Calculated properties

Crystal; Symmetry; Case; experiment; Theory; Remark; Result
rhombohedral NaYSeTe; No. 160; -; -; PBEsol; -; Θ_D (elastic) 237.4 K
LaHgPO; P4/nmm; -; -; SCAN+rVV10; doubtful: the gap is so narrow that the bands may be inverted; harmonic average of the effective mass of holes over crystal directions 0.359 m_e
tetragonal InGa₂AlSb₄; No. 82; +1% axial strain in the [110] direction; -; r²SCAN; -; frequency of the lowest Γ-point optical mode (negative values denote imaginary frequencies) 55.59 1/cm
monoclinic Cd₂Hg₂SeS₂Te; No. 6; -2% axial strain in the [010] direction; -; r²SCAN; -; "distance from Te to its farthest first-shell neighbor 2.837 angstrom; mean transverse strain ε_trans 0.743 %"
triclinic CsRb₅Au₂C₈N₈; No. 1; -; -; r²SCAN; -; E_form -0.27 eV per atom
RbInO2; R-3m; +1.5% uniaxial strain along [0001]; -; LDA; -; computed energy gap 1.98 eV
K2AgSbO4; I-4; +1% biaxial strain in the (001) plane; -; r²SCAN; -; "strain energy 0.867 meV per atom; mean in-plane stress σ_∥ (positive = tensile) 0.773 GPa"
monoclinic ScSBr; No. 12; -; -; HSE06+D3(BJ); -; E_form -2.10 eV per atom
monoclinic CdN₆; No. 5; -1.2% axial strain in the [100] direction; -; DD-r2SCANH; -; computed energy gap 4.79 eV
AlN; Fm-3m; -1% biaxial strain in the (110) plane; unstrained AlN (wurtzite, P63mc): refractive index 2.2 (300 K); G0W0+BSE; -; n at 589 nm including e–h interaction 2.343
orthorhombic Mg₂Rh₃In; No. 65; -; -; r²SCAN; -; frequency of the lowest Γ-point optical mode (negative values denote imaginary frequencies) 84.90 1/cm
tetragonal HfRh₂Ga; No. 139; -; -; PET-OMat-S (machine-learned potential); -; frequency of the lowest Γ-point optical mode (negative values denote imaginary frequencies) 134.6 1/cm
hexagonal RhP (rhodium monophosphide); No. 194; -; -; HSE06; -; atomic volume 14.2 Å^3/atom
HfAl5; Cmmm; +1% uniaxial strain along [001]; -; WC+SOC; -; D(E) averaged from about 0.2 eV below to about 0.2 eV above E_F 0.537 states/eV per atom
tetragonal CoPt₂Cu; No. 123; -; -; r²SCAN; -; "unit cell dimension a 2.720 angstrom; c lattice constant 7.244 angstrom; density 15.89 g/cm³; average nearest-neighbour interatomic distance 2.634 angstrom"
LaAg4Zn2; I4/mmm; -; -; HSE06; -; D(E) averaged from about 0.2 eV below to about 0.2 eV above E_F 0.407 states/eV per atom
tetragonal ScCu₄ZnAl₂; No. 123; -; -; PBEsol; -; E_form -0.25 eV per atom
rhombohedral Ca₂Rh₃Ni; No. 166; +1% axial strain in the [11̄00] direction; -; r²SCAN; -; atomic volume 17.0 Å^3/atom
orthorhombic Sr₂Au; No. 58; -; -; PBEsol; -; atomic volume 39.8 Å^3/atom
rhombohedral CaY₂SnO₆; No. 146; -; -; RPA@r2SCAN; -; E_form -3.19 eV per atom
orthorhombic WB₂ (tungsten diboride); No. 59; -; -; PBEsol; -; E_form -0.39 eV per atom
Na2Li2ZrO4; C2/m; -; -; PBEsol; -; low-frequency dielectric constant 11.4
tetragonal Ra₂SeF₂; No. 139; -; -; r²SCAN; -; low-frequency dielectric constant 12.4
AlPOTe3; P1; -; -; PBEsol; -; electron effective mass m* 0.43 m_e